Calculated properties

CaLaCu2Si4 (Amm2) / HSE06 hybrid DFT / average DOS within approximately ±0.2 eV of the Fermi level 0.259 states/eV per atom